{"formula": "cubic spinel Ge₃N₄", "xc": "r²SCAN", "enthalpy of formation [eV per atom]": -0.09, "measured": "Ge3N4 (phase not stated): formation enthalpy -67 kJ/mol (298 K)"}
{"formula": "CrMo₃C₂N₂", "sg": "P-6m2, No. 187", "xc": "PBE", "remark": "doubtful: it includes the strain energy of another functional's geometry", "enthalpy of formation [eV per atom]": -0.24}
{"formula": "GaAl₇As₄Sb₄", "sg": "Cm, No. 8", "xc": "optB88-vdW", "remark": "doubtful: it includes the strain energy of another functional's geometry", "enthalpy of formation [eV per atom]": -0.38}
{"formula": "CdHgCl₄", "sg": "C2/m, No. 12", "xc": "PET-OMat-S+D3(BJ) (machine-learned potential)", "enthalpy of formation [eV per atom]": -1.08}
{"formula": "GeSi2N4", "sg": "P21/m", "xc": "PBE", "remark": "doubtful", "enthalpy of formation [eV per atom]": -0.66}
{"formula": "anti-CdI2-type Ag₂O", "xc": "MACE-MPA-0 (machine-learned potential)", "enthalpy of formation [eV per atom]": -0.07, "measured": "Ag2O (Pn-3m): formation enthalpy -31.05 kJ/mol, or -0.1073 eV/atom (298.15 K)"}
{"formula": "ReAg₂Cl₆", "sg": "R-3, No. 148", "xc": "r²SCAN", "remark": "doubtful: it includes the strain energy of another functional's geometry", "enthalpy of formation [eV per atom]": -0.75}
{"formula": "Zn₂InGa₃O₈", "sg": "Cm, No. 8", "xc": "PBE", "enthalpy of formation [eV per atom]": -1.66}